Calculations on Ba5 Bi3 F1 (I4/mcm) (temp. 300 K) with r²SCAN+rVV10 yield a median heat-carrier MFP of 8.1 nm, a median group velocity of heat-carrying phonons of 1.4 km/s and a median heat-carrier lifetime of 5.4 ps.

With r²SCAN+rVV10, we obtain for Ga2 Se1 Te2 (Cc) (temp. 600 K) a median heat-carrier MFP of 24 nm, a median group velocity of heat-carrying phonons of 1.6 km/s and a median heat-carrier lifetime of 14 ps.

With r²SCAN+rVV10, we obtain for NbOI3 (C2) (at 600 K) a median heat-carrier MFP of 3.8 nm, a median group velocity of heat-carrying phonons of 3.2 km/s and a median heat-carrier lifetime of 1.2 ps.

With r2SCAN, we obtain for Cu3Au-type Ni3Sn (temp. 600 K) a median heat-carrier MFP of 5.5 nm, a median group velocity of heat-carrying phonons of 2.5 km/s and a median heat-carrier lifetime of 2.2 ps.

Calculations on Y2GeO5 (P21/c) (at 300 K) with r2SCAN yield a median heat-carrier MFP of 38 nm, a median group velocity of heat-carrying phonons of 3.3 km/s and a median heat-carrier lifetime of 8.9 ps.

With r2SCAN, we obtain for Fe1 La3 Mn1 S7 (P63) (temp. 600 K) a median heat-carrier MFP of 22 nm, a median group velocity of heat-carrying phonons of 2.3 km/s and a median heat-carrier lifetime of 6.4 ps.

With r2SCAN, we obtain for ordered AlSb0.125As0.875 (F-43m) (temp. 600 K) a median heat-carrier MFP of 180 nm, a median group velocity of heat-carrying phonons of 2.9 km/s and a median heat-carrier lifetime of 59 ps.

With r2SCAN, we obtain for B2 Gd2 Ge1 O8 (Pbcn) (temp. 300 K) a median heat-carrier MFP of 56 nm, a median group velocity of heat-carrying phonons of 2.7 km/s and a median heat-carrier lifetime of 19 ps.

Calculations on Ca1 O6 Pd1 Te1 (P-31c) (temp. 300 K) with r2SCAN yield a median heat-carrier MFP of 42 nm, a median group velocity of heat-carrying phonons of 3.0 km/s and a median heat-carrier lifetime of 13 ps.

With r²SCAN+rVV10, we obtain for Nd1 Rb1 Se2 (R-3m) (temp. 300 K) a median heat-carrier MFP of 17 nm, a median group velocity of heat-carrying phonons of 1.7 km/s and a median heat-carrier lifetime of 9.8 ps.

With r2SCAN, we obtain for half-Heusler TiNiGe (temp. 300 K) a median heat-carrier MFP of 51 nm, a median group velocity of heat-carrying phonons of 3.4 km/s and a median heat-carrier lifetime of 13 ps.

With r2SCAN, we obtain for Y2CuZnAs2O2 (P-4m2) (at 300 K) a median heat-carrier MFP of 8.1 nm, a median group velocity of heat-carrying phonons of 2.5 km/s and a median heat-carrier lifetime of 4.1 ps.

Calculations on GdFeO3-type SrRuO3 (temp. 600 K) with r2SCAN yield a median heat-carrier MFP of 5.5 nm, a median group velocity of heat-carrying phonons of 3.0 km/s and a median heat-carrier lifetime of 2.2 ps.

Calculations on B1 Be1 Li1 O3 (P-1) (temp. 300 K) with r2SCAN yield a median heat-carrier MFP of 62 nm, a median group velocity of heat-carrying phonons of 4.6 km/s and a median heat-carrier lifetime of 11 ps.

With r2SCAN, we obtain for Be2 Ge1 La2 O7 (P-421m) (temp. 600 K) a median heat-carrier MFP of 34 nm, a median group velocity of heat-carrying phonons of 3.4 km/s and a median heat-carrier lifetime of 8.4 ps.

Calculations on Ge2 Pt1 (Pnnm) (temp. 600 K) with r2SCAN yield a median heat-carrier MFP of 31 nm, a median group velocity of heat-carrying phonons of 2.4 km/s and a median heat-carrier lifetime of 12 ps.

Calculations on Ca2 Ga1 O6 Ru1 (P21/c) (temp. 300 K) with r2SCAN yield a median heat-carrier MFP of 31 nm, a median group velocity of heat-carrying phonons of 3.8 km/s and a median heat-carrier lifetime of 7.3 ps.

With r²SCAN+rVV10, we obtain for Cs3InS3 (C2/m) (at 300 K) a median heat-carrier MFP of 14 nm, a median group velocity of heat-carrying phonons of 1.5 km/s and a median heat-carrier lifetime of 7.7 ps.

Calculations on Pt2VS6 (P-1) (at 300 K) with r²SCAN+rVV10 yield a median heat-carrier MFP of 28 nm, a median group velocity of heat-carrying phonons of 2.2 km/s and a median heat-carrier lifetime of 11 ps.

With r²SCAN+rVV10, we obtain for EuIBr (Pnma) (at 600 K) a median heat-carrier MFP of 3.8 nm, a median group velocity of heat-carrying phonons of 1.6 km/s and a median heat-carrier lifetime of 2.1 ps.

With r2SCAN, we obtain for Bi1 Li1 O4 Pd2 (P4/nmm) (temp. 300 K) a median heat-carrier MFP of 110 nm, a median group velocity of heat-carrying phonons of 1.8 km/s and a median heat-carrier lifetime of 49 ps.

With r²SCAN+U, we obtain for Co1 F6 Mg1 Ni1 (P-31c) (temp. 300 K) a median heat-carrier MFP of 30 nm, a median group velocity of heat-carrying phonons of 3.2 km/s and a median heat-carrier lifetime of 8.8 ps.

Calculations on Na2LiIrO4 (P2/m) (at 600 K) with r2SCAN yield a median heat-carrier MFP of 6.5 nm, a median group velocity of heat-carrying phonons of 3.0 km/s and a median heat-carrier lifetime of 2.1 ps.

With r²SCAN+rVV10, we obtain for cubic Cs2SnBr6 (temp. 300 K) a median heat-carrier MFP of 8.2 nm, a median group velocity of heat-carrying phonons of 1.3 km/s and a median heat-carrier lifetime of 6.1 ps.